First-principles data

formula, case, theory, remark, result
SrSnO3 perovskite, "(001)-oriented film under -1% biaxial strain, space group P21/m, pseudocubic axes with a ≤ b, single domain, 0 K, constant strain", DFT-PBEsol, not checked against measurements, smallest eigenvalue of the static dielectric tensor 15.0; intermediate principal static dielectric constant 16.8; static dielectric constant κ along the highest-permittivity principal axis 17.8
yttrium-doped TiO2 anatase (2 Y in place of titanium and 1 vacant oxygen site in 8 formula units), "most stable configuration found, fully relaxed cell, P1 symmetry, ideal anatase axes with a ≤ b", r2SCAN+rVV10, not checked against measurements; the anatase cell is probably only metastable; the anatase cell is partly reconstructed, lattice parameter a 3.598 Å; unit-cell dimension b 3.773 Å; lattice constant c 10.630 Å; cell volume per formula unit 35.92 Å^3; largest departure of a unit-cell angle from 90° 4.2 °
"surface reaction CCHN_ads → CHC_ads + N_ads on NiAl(110), Al/Ni termination", -, harmonic transition-state theory on RPBE//rev-vdW-DF2, -, "log10 of the rate constant of the forward reaction in s⁻¹ at 200 °C 0.0; log10 of the rate constant of the forward reaction in s⁻¹ at 300 °C 2.4; log10 of the rate constant of the forward reaction in s⁻¹ at 400 °C 4.1; lg(k_rev/s⁻¹) at 300 °C, site-normalised, unit coverages 2.0"
a-InGaZnO4 (cooling rate 270 K/ps), "O vacancy holding one H (charge 0; as H on metal; the missing O was bonded to 1 In, 1 Ga and 1 Zn; nearest metals Zn at 1.4 Å, Ga at 2.0 Å, In at 3.0 Å, In at 3.2 Å and Ga at 3.3 Å)", HSE06 on r2SCAN geometries, not checked against measurements; a learned potential made the glass; it may ionize in a larger cell; this form is never the stable one in HSE06, "standard deviation of the full EPR spectrum due to In, Ga and H hyperfine splittings 373.0 mT; second-moment width √M2 of the full In, Ga and H ESR hyperfine envelope omitting the nucleus with the largest share of M2 141.7 mT; participation ratio (PR) of the spin density as a fraction of a roughly 170-atom cell 0.046"